First-principles data

## methylated amorphous SiO2 with 2.8 Si-CH3/nm² and 1.4 OH/nm² (model of SiOCH), reaction [C4H10O3Si]H* + RuO4 → [C4H10O3Si]ORuO2(OH)* at a full inhibitor layer of butyltrihydroxysilane (bound by Si(nBu)(OH)3 → SiC4H11O3* + H*; 2.8 per nm²), lateral cell area 1.45 nm², under 10 Pa of gas
transition-state theory on rev-vdW-DF2//r²SCAN+rVV10 results
remark: not checked against measurements; an unconfirmed saddle; one patch of a glass that a learned potential made; the slab may have a lower form; with estimated vibrations
k_B T² d ln k/dT for the reaction from the adsorbed state at 250 °C: 0.85 eV
common logarithm of the forward reaction rate coefficient (per second, from the adsorbed state) at 250 °C: 4.2
log10 of the backward rate constant (s⁻¹) at 250 °C: 2.5
log10(r_fwd / s⁻¹) per site at 250 °C, reverse reaction neglected: -4.0